With HISS, we obtain for a nearest-neighbor H_i–Sc_Hf pair in ordered Hf0.5Zr0.5O2 (No. 7) (spin state with total moment 0 μB for defect charge 0 and 1 μB for defect charge -1) (remark: one charge is never the lowest (negative U); such values missed their lab check) a vertical photoionization energy for electron emission from charge state -1 of 1.48 eV.
With HISS, we obtain for a nearest-neighbor V_Si–Sc_Si pair in 4H-silicon carbide (on two quasi-cubic Si lattice sites, total spin moment 2 μB in the -1 charge state and 3 μB in the -2 charge state, a metastable rather than ground state in the -2 charge state) (remark: the same atoms are lower as another defect; the spin is unsure; a lower electronic state was found; the pair isn't bound at some charges; such values missed their lab check) a vertical photoionization energy for electron emission from charge state -2 of 1.79 eV and an Eem for hole capture at q = -2 (vertical, if radiative) of 1.89 eV.
Calculations on a nearest-neighbor Fe_i–C_Si pair in Si (silicon) (M_tot = 3 μ_B at q = +1, M_tot = 2 μ_B at q = 0, metastable state at q = 0) with HISS (remark: the pair isn't bound at some charges; such values missed their lab check) yield a vertical photoionization energy for electron emission from charge state 0 of 0.10 eV, an Eem for hole capture at q = 0 (vertical, if radiative) of 1.32 eV and a vertical photoionisation energy for hole release from charge state +1 of 1.41 eV.
Calculations on B on Al's site next to a vacancy of N in wurtzite AlN (P63mc) (net spin 1 μB at charge -2 and 0 μB at charge -3, in a metastable form at charge -2) with DFT (r2SCAN) (remark: it has rearranged away from the named sites; one charge is never the lowest (negative U); the same atoms are lower as another defect; such energies were too low in their lab check) yield a vertical photoionization energy for electron emission from charge state -3 of 1.33 eV and an Eem for hole capture at q = -3 (vertical, if radiative) of 3.57 eV.
With hybrid DFT (HSE06), we obtain for Ni_La in hexagonal lanthanum oxide (spin state with total moment 1 μB for defect charge -2 and 0 μB for defect charge -3) (remark: it has rearranged away from the named sites; a lower electronic state was found; such energies were too low in their lab check) a vertical photoionization energy for electron emission from charge state -3 of 1.99 eV.
Calculations on Cu on Zr's site in monoclinic ZrO2 (P21/c) (net spin 2 μB at charge +1 and 1 μB at charge 0) with HISS (remark: the same atoms are lower as another defect; the host also self-traps holes; such values missed their lab check) yield a vertical photoionisation energy for hole release from charge state +1 of 2.19 eV.
With DD-r2SCAN, we obtain for Al_i in α-alumina (spin state with total moment 0 μB for defect charge +3 and 1 μB for defect charge +2) (remark: one charge is never the lowest (negative U); such values missed their lab check) a vertical photoionization energy for electron emission from charge state +2 of 5.47 eV and an Eem for hole capture at q = +2 (vertical, if radiative) of 4.68 eV.